Within DFT-r2SCAN, a neutral missing P atom (site 3 of 7) in Ga4Al4NP7 in Cm (cell size N_atoms = 32) is found to have an average outward movement of the atoms coordinating the defect site of -0.118 Å and a maximum host-atom displacement of 0.457 Å.
a TaNbSn(110) slab in I4mm (t_film = 12.4 Å) was studied in DFT-PBEsol, where its surface formation energy equals 1.8 J/m².
Within DFT-r2SCAN, Al2B4As3PSb2 in Cm is found to have a theoretical E_gap of 0.7 eV.
Within DFT-r2SCAN, Cu11Al in P-62m is found to have a formation energy from the elements of -0.1 eV/atom.
Within DFT-HSE06, a neutral missing Ge atom in Zr3Ti3Ge2Si in P31m (supercell size: 27 atoms, reference: pure elements) (remark: doubtful: it includes the strain energy of another functional's geometry) is found to have a formation energy of 4.4 eV.
Sn3P4 in R-3m was studied in DFT-PBEsol, where its DOS within ~0.2 eV of EF equals 0.260 states/eV per atom.
Within DFT-r2SCAN, a substitutional Si impurity at the Ga site (site 2 of 4) in In2Ga4P5As in P3m1 (1 of 16 replaced) (remark: doubtful) is found to have a substitutional energy of 1.6 eV.
Within DFT-HSE06, an Ag2GeO3(100) slab in Cmc21 (t_film = 4.8 Å) is found to have a valence band maximum below the vacuum level of 6.4 eV.
Within EAM (force field), a Pt2AgCu4(11-20) slab in R3m (t_film = 6.7 Å) is found to have a surface formation energy of 2.0 J/m².
an Au4InSi(100) slab in P-1 (t_film = 4.5 Å) was studied in DFT-HSE06, where its theoretical E_gap equals 0.0 eV.
a Ga2AlBAs4(11-20) slab in R3m (t_film = 9.6 Å) was studied in DFT-HSE06, where its theoretical E_gap equals 1.2 eV.
Within DFT-r2SCAN, Sr3HfRu2O9 in P-3m1 is found to have a ρ_calc of 6.868 g cm⁻³, a mean nearest-neighbor separation of 2.141 Å, an a of 5.639 Å, a c-axis length of 6.915 Å and an average nearest-neighbor distance around Ru (CN = 6) of 1.974 Å.
Within DFT-HSE06, the (110) surface of CsK4H5 in C2/m (11.5 Å film) is found to have a film thickness t from the outermost nuclear positions of 10.57 Å and a smallest interatomic separation of 2.439 Å.
Within BEEF-vdW, CaLa2HfO6 in P21/c (remark: doubtful: it includes the strain energy of another functional's geometry) is found to have a formation energy from the elements of -3.5 eV/atom.
Within BEEF-vdW, Ti2MnPt2PdAl2 in P-4m2 is found to have a DOS within ~0.4 eV of EF of 0.547 states/eV per atom.
Within PET-OMAD-S (machine-learned potential), Ag2Si4BiAs5 in P1 is found to have a polycrystalline transverse sound velocity of 2.133 km s⁻¹ and an elastic-constant Debye temperature TD of 249.1 K.